Simulation summary

According to PBEsol, Ta3FePt [Cmme] (on the lattice of Ta3FeNi) has a density of states within about 0.4 eV of the Fermi energy of 0.794 states/eV per atom, a spin polarization near EF of -8.92 % and a maximum local spin moment of 1.902 Bohr magnetons.